Calculated properties

| Compound | Symmetry | Case | Theory | Result |
|---|---|---|---|---|
| GeSi2O6 | C222 | +2% uniaxial strain along [001], other dimensions held | rigid-ion Morse (force field) | strain energy per atom 3.298 meV/atom; σ (uniaxial, tension positive) 3.539 GPa |
| Al4Ga4N7P | Cm, no. 8 | (010) plane strained biaxially by +2.4%, remaining dimensions unchanged | DFT (PBEsol) | strain energy per atom 16.35 meV/atom; average in-plane stress (tensile positive) 8.896 GPa |